Calculated properties

Within r2SCAN+rVV10, PbRhF6 (No. 166) is found to have an average DOS within approximately ±0.2 eV of the Fermi level of 0.689 states/eV per atom, a spin polarisation in the vicinity of the Fermi level of -99.17 % and a maximum site-projected spin moment of 0.662 μ_B.